Mg4Rh3Cu (space group I4/mmm), (100) surface, ending in Mg4Rh3Cu over Mg4Rh3Cu
functional: r2SCAN
surface energy σ: 1.56 J/m2